DFT results

Q: What does r2SCAN give for Nb?
A: The bulk modulus is 174 GPa.
As measured, Nb (Im-3m) has a bulk modulus of 170 GPa (bcc).

Task: estimate the PBE result for trigonal Cr₂WMoN₄ (space group P3m1, no. 156) ((0001) biaxial strain, ε∥ = +2.4%, ε⊥ = 0).
Answer: average DOS within approximately ±0.4 eV of the Fermi level 0.659 states/eV per atom, E_strained − E_unstrained 23.68 meV atom⁻¹ and average in-plane stress (σxx + σyy)/2 (tensile > 0) 16.97 GPa

Q: What does PBEsol give for orthorhombic LuYAl₂O₆ (space group Imm2, no. 44)?
A: The computed min. direct gap is 4.490 eV.

Task: estimate the r2SCAN result for C15 YAl₂.
Answer: average volume per atom 20 Å³/atom

Task: estimate the HSEsol result for luzonite-type InGa₃P₄.
Answer: computed band-gap energy 2.0 eV

Task: estimate the RPBE+U result for trigonal LaGd₃S₆ (space group P3m1, no. 156).
Answer: directionally averaged hole effective mass (harmonic mean) 0.421 m₀ and max. atomic spin moment ms 6.855 μB

Q: What does r2SCAN give for trigonal Mg₂Cd₄Se₃Te₃ (space group P3m1, no. 156) (-2.4% axial strain along [11-20] at fixed cross-section) (remark: doubtful: the differences between the cells may be largely numerical noise or rounding)?
A: The directionally averaged hole effective mass (harmonic mean) is 0.341 m₀.

Task: estimate the HSE06@PBE result for monoclinic MgGeO₂ (space group C2/m, no. 12) (pressure: 10 GPa).
Answer: computed band-gap energy 3.4 eV

Q: What does MACE-MPA-0 (machine-learned potential) give for orthorhombic Ta₆NbC₇ (space group Immm, no. 71) (+0.5% biaxial strain parallel to (001))?
A: The E_strained − E_unstrained is 1.213 meV atom⁻¹ and the average in-plane stress (σxx + σyy)/2 (tensile > 0) is 3.431 GPa.

Q: What does PBEsol give for PbMg3Se2Te2 (space group Cm)?
A: The directionally averaged hole effective mass (harmonic mean) is 0.674 m₀.

Task: estimate the PBE+D3(BJ) result for hexagonal LuNbSe₄ (space group P-6m2, no. 187) (-1% biaxial strain parallel to (0001)).
Answer: a-axis lattice constant 3.492 angstrom, unit-cell parameter c 13.07 angstrom, density ρ 7.024 g cm⁻³, ⟨dNN⟩ 2.689 angstrom, minimum distance from Nb to its nearest neighbors 2.613 angstrom and longest Nb bond length in the first coordination shell 2.613 angstrom

Q: What does LDA give for cubic SrTiO₃?
A: The softest optical mode frequency at q = 0 (negative if unstable) is 22.39 cm⁻¹ and the ε∞ (isotropic average) is 6.319.
Experiment gives it an electronic permittivity of 5.2 (perovskite).

Q: What does r2SCAN give for trigonal AsAlN₂ (space group P3m1, no. 156)?
A: The ΔHf is -0.3 eV per atom.

Task: estimate the WC result for rhombohedral AlInO₃ (space group R-3, no. 148).
Answer: average volume per atom 11 Å³/atom

Q: What does r²SCAN+rVV10 give for tetragonal Pb₂HfTiO₆ (space group P4mm, no. 99)?
A: The softest optical mode frequency at q = 0 (negative if unstable) is 40.49 cm⁻¹.

Task: estimate the PBEsol result for B2 RuAl (+0.5% biaxial strain parallel to (111)).
Answer: softest optical mode frequency at q = 0 (negative if unstable) 314.5 cm⁻¹